{"compound": "SrYAg2", "space_group": "P4/mmm", "method": "optB88-vdW", "remark": "doubtful: the average over energy may be far from the value at the Fermi level itself, and can even change the other way", "density of states within about 0.2 eV of the Fermi level [states/eV per atom]": 0.784}